Calculated properties

- thermal ALD of Ir on Ir(100) from Ir(C2H4)2Cp, then O3, then H2, doses: 10 Pa for 2 s then 100 Pa for 10 s then 100 Pa for 10 s, with 5 s purges: a mean-field microkinetic model on rev-vdW-DF2 (worse than guessing on published processes) (remark: this model missed its lab check; the model has no sink for the precursor's carbon, so any that stays limits growth; no sign that the precursor is stable; the precursor may go on decomposing, so the real window may end far lower; the film may be impure; near this end, the outcome rests on a by-product's vapour pressure, which is very unsure) top of the ALD temperature window over a 50 to 400 °C sweep 350 °C
- rutile TiO2 with 1 Pb for Ti and 2 Ta for Ti in 16 formula units, lowest arrangement found, stress-free, space group P1, the ideal rutile cell's axes a ≤ b: PBEsol on r²SCAN+rVV10 geometries (remark: this method missed its lab check; the rutile cell can't hold a distortion that may lower it) ε_∞ along a 7.41, high-frequency dielectric constant along b 7.44, clamped-ion dielectric constant in the c direction 8.51
- baddeleyite-type hafnium oxide, C_O–Cu_i pair, charge 0, spin 1/2, on the O site with 4 Hf at a mean 2.20 Å, about C1 symmetry, nucleus: Hf with 6 O at 2.04 to 2.25 Å and 1 C at 2.33 Å, 2.33 Å from the atom with the most spin: PBEsol on HSE06 geometries atomic spin population (Voronoi partitioning) 0.072 electrons
- dissociation of adsorbed AlF3 into AlF2* and F* on Al-terminated ZrAl3(110) (D0₂₃ structure): rev-vdW-DF2 (remark: this method puts whole depositions too far uphill) reaction energy E_rxn, non-interacting separate adsorbates 0.29 eV
- a-Ga-Zn-O (cation ratio Ga:Zn = 1:1), O atom (bonded to 1 Ga and 2 Zn; 2.80 Å from the defect) at an O vacancy holding two H (charge 0; as two H on metals; the missing O was bonded to 1 Ga and 2 Zn; nearest metals Ga at 1.8 Å, Zn at 2.0 Å, Zn at 2.1 Å, Zn at 2.8 Å and Zn at 3.7 Å): LAK on r²SCAN geometries (remark: such values missed their lab check; a learned potential made the glass) NQCC C_Q for ¹⁷O 4.76 MHz
- gas-phase dissociative electron attachment e⁻ + InF3(NCMe) → InF2(NCMe)⁻ (as loosely held pieces) + F, NCMe: acetonitrile: CCSD(T)//ωB97X-D3(BJ) (remark: not checked against measurements) minimum energy thermochemically required for the reaction at 0 K 1.67 eV
- cubic silicon carbide [F-43m], Ta substituting for Si at the C core of a 30° Shockley partial, Burgers vector 1/6⟨112⟩, line along ⟨110⟩, glide plane (111), core structure: glide set, with its core atoms paired along the line, one defect per 12.3 Å of line: HSE06 on r²SCAN geometries (remark: not checked against measurements) lowest-formation-energy charge state in the dislocation core, E_F at midgap 1 e, equilibrium charge state q in the bulk for E_F = E_VBM + E_g/2 1 e, charge transition level ε(+1/0) at the dislocation core, relative to the bulk VBM 1.76 eV, charge transition level ε(0/-1) at the dislocation core, relative to the bulk VBM 1.76 eV
- θ-alumina, Mg_Al–Mg_Al pair, charge 0, spin 1, on the Al site with 6 O at a mean 1.93 Å and the Al site with 6 O at a mean 1.93 Å, about Ci symmetry, nucleus: Al with 4 O at 1.73 to 1.82 Å, 1.82 Å from the atom with the most spin, mean of 2 alike: DFT-HSE06 ²⁷Al C_Q 10.1 MHz, η_EFG 0.37, atomic spin population (Voronoi partitioning) -0.003 electrons, s-orbital spin population in the atom's PAW sphere -0.003 electrons, atomic p spin population ρ_p (PAW sphere) -0.004 electrons, integrated d spin density inside the atomic PAW sphere 0.002 electrons
- orthorhombic Hf0.5Zr0.5O2 sandwiched between two TiN(111) electrodes with 5.6 extra O/nm², interstitial N (1.4 Å outside the electrode's outer plane that the polarization points away from; nearest its centre are N at 0.0 Å, Ti at 2.0 Å and Ti at 2.1 Å) in a stack: PBEsol on r²SCAN geometries (remark: atoms' shifts narrowly missed their lab check; one small model of the interface; the oxide has a head-to-head domain wall; includes a wider rearrangement of the stack; atoms move off their sites) defect-induced initial-state N 1s CLS of a single atom at 2.8 Å from the centre of the defect -0.02 eV, defect-induced initial-state O 1s CLS of a single atom at 2.9 Å from the centre of the defect -0.26 eV, defect-induced ΔE_B(O 1s) (initial state, averaged over 3 atoms 3.0 Å from the defect center) -0.14 eV, defect-induced initial-state N 1s CLS of a single atom at 3.0 Å from the centre of the defect 0.02 eV, defect-induced initial-state O 1s CLS of a single atom at 3.1 Å from the centre of the defect -0.14 eV, defect-induced initial-state N 1s CLS of a single atom at 3.2 Å from the centre of the defect -0.07 eV
- wurtzite GaN [P63mc], Ge on Ga's site next to Mn on Ga's site, charge 0, spin 5/2, about C1 symmetry, nucleus: Ga with 4 N at 1.91 to 1.96 Å, 3.18 Å from the atom with the most spin, the higher in isotropic coupling's size of 2 such: DD-PBE0 on HSE06 geometries e²qQ/h for ⁶⁹Ga -9.31 MHz, atomic spin population (Voronoi partitioning) 0.008 electrons
- zinc oxide, Ba_Zn, zero net charge: DFT-r2SCAN d_Ba–O (3 nearest O) 2.43 Å, Ba–O stretching force constant for the 3 nearest O neighbors 5.8 eV/Å², distance between Ba and its 4th closest O neighbour 2.48 Å, bond-stretching force constant k between Ba and its 4th closest O atom 4.7 eV/Å²
- In2O3 with an amorphous structure, O atom (bonded to 4 In; 2.98 Å from the defect) at an O vacancy holding two H (charge 0; as two H on metals; the missing O was bonded to 3 In; nearest metals In at 2.2 Å, In at 2.3 Å, In at 2.4 Å, In at 3.2 Å and In at 3.2 Å): HSE06 on r²SCAN geometries (remark: such values missed their lab check; a learned potential made the glass) NQCC C_Q for ¹⁷O 3.97 MHz